crystal & symmetry & functional & electronic DOS in a window of about ±0.4 eV centered on the Fermi energy [states/eV per atom] \\
\hline
HfScCo$_4$Si$_4$ & Cmmm & SCAN & 0.439 \\